First-principles data

[hybrid DFT (HSE06)] SrS3 in No. 41, -2.4% biaxial strain in the (001) plane: average volume per atom = 25.0 Å³/atom
[GAM] GaBiTe2 in No. 166: average volume per atom = 36.4 Å³/atom
[DFT (r2SCAN)] CaCuO2 in P21/m, at 4 GPa: average volume per atom = 11.9 Å³/atom
[DFT-PBEsol] AgCoRhF6 in No. 149: average volume per atom = 13.9 Å³/atom